Q: What does EAM (force field) give for Al<sub>2</sub>Pd (No. 225)?
A: The atomic volume is 18.5 Å³ per atom.

Q: What does WC give for In<sub>2</sub>AlGa<sub>3</sub>N<sub>6</sub> (No. 157)?
A: The atomic volume is 12.7 Å³ per atom.